Task: estimate the RPBE on rescaled r2SCAN geometries result for interstitial Ar in Cu in Fm-3m (Ar takes a site of Cu and pushes that atom out, under 1 bar of Ar, if no compound forms) (remark: not checked against measurements; the small cell strains the interstitial, raising its energy).
Answer: log10 of the solubility in Ar atoms per host atom (100 °C) -120.0, log10 of the solubility in Ar atoms per host atom (400 °C) -68.9 and log10 of the solubility in Ar atoms per host atom (800 °C) -45.2

Task: estimate the r²SCAN result for the bound vacancy–argon pair in Rh in Fm-3m (p(Ar) = 1 bar, vacancies in thermal equilibrium, compound formation neglected) (remark: not checked against measurements).
Answer: log10 of the solubility in Ar atoms per host atom (100 °C) -102.1, log10 of the solubility in Ar atoms per host atom (400 °C) -59.4 and log10 of the solubility in Ar atoms per host atom (800 °C) -39.6

Q: What does PBEsol on rescaled r2SCAN geometries give for interstitial Ar in TiN in Fm-3m (Ar takes a site of N and pushes that atom out, under 1 bar of Ar, if no compound forms) (remark: not checked against measurements; the small cell strains the interstitial, raising its energy)?
A: The log10 of the solubility in Ar atoms per host atom (100 °C) is -197.7, the log10 of the solubility in Ar atoms per host atom (400 °C) is -112.3 and the log10 of the solubility in Ar atoms per host atom (800 °C) is -72.6.